Calculated properties

formula; symmetry; theory; remark; result
monoclinic PuNbO₄; C2/c; r²SCAN; -; "largest atom-resolved magnetic moment 4.41 μ_B; saturation magnetization 0.00 T; energy of the lowest non-ferromagnetic order relative to the ferromagnetic state -2 meV per magnetic atom"
cubic Y₁₂Ni₆Ge; Im3̄; r²SCAN; the magnetic order is undecided; "largest atom-resolved magnetic moment 0.06 μ_B; saturation magnetization 0.04 T; magnitude of the spin polarisation P at the Fermi energy 11 %"
orthorhombic BaCa₂RuO₅; Immm; r²SCAN; -; "largest atom-resolved magnetic moment 1.08 μ_B; saturation magnetization 0.00 T; magnitude of the spin polarisation P at the Fermi energy 0.00 %; energy of the lowest non-ferromagnetic order relative to the ferromagnetic state -9 meV per magnetic atom"
orthorhombic GdCoSi₂; Amm2; r²SCAN; the magnetic order is undecided; "largest atom-resolved magnetic moment 7.06 μ_B; saturation magnetization 0.00 T; magnitude of the spin polarisation P at the Fermi energy 0.00 %"
monoclinic MnZr₂₄W₇N₄₈; Cm; r²SCAN; the magnetic order is undecided; "largest atom-resolved magnetic moment 0.84 μ_B; saturation magnetization 0.01 T; energy of the lowest non-ferromagnetic order relative to the ferromagnetic state 0.0 meV per magnetic atom"
cubic Zn₂₆GaS₂₇; F4̄3m; r2SCANh; the magnetic order is undecided; "largest atom-resolved magnetic moment 0.14 μ_B; saturation magnetization 0.01 T"
tetragonal Gd₂HgS₄; I4̄2d; r²SCAN; -; "largest atom-resolved magnetic moment 6.96 μ_B; saturation magnetization 0.00 T; energy of the lowest non-ferromagnetic order relative to the ferromagnetic state -1 meV per magnetic atom"
hexagonal ScMnSi; P6̄2m; r²SCAN; -; "largest atom-resolved magnetic moment 3.39 μ_B; saturation magnetization 0.00 T; magnitude of the spin polarisation P at the Fermi energy 0.00 %; energy of the lowest non-ferromagnetic order relative to the ferromagnetic state -71 meV per magnetic atom"
rhombohedral Zr₅Fe₄As₄; R3m; r²SCAN; -; "largest atom-resolved magnetic moment 1.80 μ_B; saturation magnetization 0.00 T; magnitude of the spin polarisation P at the Fermi energy 0.00 %; energy of the lowest non-ferromagnetic order relative to the ferromagnetic state -15 meV per magnetic atom"
tetragonal Y₃Sb; P4₂/n; r²SCAN; the magnetic order is undecided; "largest atom-resolved magnetic moment 0.22 μ_B; saturation magnetization 0.00 T; magnitude of the spin polarisation P at the Fermi energy 0.00 %; energy of the lowest non-ferromagnetic order relative to the ferromagnetic state -1 meV per magnetic atom"
rhombohedral Fe₆Co; R3̄m; r²SCAN; -; "largest atom-resolved magnetic moment 2.88 μ_B; saturation magnetization 2.53 T; magnitude of the spin polarisation P at the Fermi energy 59 %; energy of the lowest non-ferromagnetic order relative to the ferromagnetic state 159 meV per magnetic atom"
Sc6Mg2O; P-3m1; r²SCAN; the magnetic order is undecided; "largest atom-resolved magnetic moment 0.17 μ_B; saturation magnetization 0.16 T; magnitude of the spin polarisation P at the Fermi energy 18 %; energy of the lowest non-ferromagnetic order relative to the ferromagnetic state 4 meV per magnetic atom"